Computed values

compound	space group	system	experimental value	method	remark	E_vac − E_CBM [eV]
WMo3Se4Te4	Cm	two-dimensional structure, 2-layer-thick film	-	rVV10	doubtful	4.86
ZrTiSe4	C2/m	sheet, 2 layers	-	HSE06+D3(BJ)	doubtful: this k-mesh is coarse for a metal	5.25
Mg2AgAlSe4 (100) surface	I-42m	film thickness 14.9 Å	-	PBEsol	-	4.84
Pb5SSe2Te2	Immm	(100) surface, 8.8 Å film	-	WC	-	3.67
Fe2HfF8	I-42m	(110) surface, 7.0 Å film	-	SOGGA	-	5.36
silver orthotellurate (Ag6TeO6)	R-3	(11-20)-oriented surface, film thickness 10.3 Å	-	r2SCAN	-	4.65
CdHg2Se3 (010) surface	Cc	film thickness 19.5 Å	-	PBEsol	-	5.08
anticotunnite lithia (010) surface	-	film thickness 4.6 Å	-	PBEsol	-	1.35
In2Al3P4Sb (010) surface	Cm	film thickness 8.2 Å	-	r2SCAN	-	4.05
MgB2S4 (100) surface	I4/m	film thickness 13.5 Å	-	r2SCAN+D3(BJ)-ATM	-	3.86
Cd2CuP2O8 (001) surface	P-1	film thickness 19.5 Å	-	PBEsol	-	5.46
chalcopyrite CdSnSb2 (110) surface	-	film thickness 4.6 Å	-	LDA	-	4.29
Si2GeSn (010) surface	Fmm2	hydrogen-terminated film, 14.5 Å thick	-	HSE06	-	3.63
α-quartz SiO2	P3221	(0001) surface, 9.1 Å film	SiO2 (amorphous): electron affinity 0.9 eV (298 K)	r2SCAN	-	4.29
CaAl2Se4 (100) surface	I422	film thickness 11.2 Å	-	mTASK	-	1.81
BeCdSe2 (100) surface	Pna21	film thickness 16.8 Å	-	r2SCAN	-	3.69
Li2PbGeS3Se (010) surface	Cm	film thickness 18.4 Å	-	LDA	-	3.40
NaAg4Cl5 (100) surface	I4/mmm	film thickness 7.7 Å	-	HSE06	-	3.60
tetragonal sodium aluminum hydride (101) surface	-	film thickness 4.5 Å	-	PBEsol	-	1.81
NaTaBr6	C2/m	two-dimensional structure, 2-layer-thick film	-	r2SCAN+D3(BJ)	-	4.99
Rb2PdF3Br (110) surface	Amm2	film thickness 3.6 Å	-	r2SCAN+rVV10	doubtful: the cells may differ in a second way, such as a distortion that only some of them made, so their differences needn't come from the stated change	2.90
SrCaI4	P2/m	two-dimensional structure, 1L nanosheet	-	r2SCAN+D3(BJ)	-	2.65
silicon monosulfide (SiS)	Cmc21	two-dimensional structure, 1L nanosheet	-	rVV10	-	4.71
BaAuSbTe3	P21/m	(010) surface, 4.4 Å film	-	HSE06	-	3.53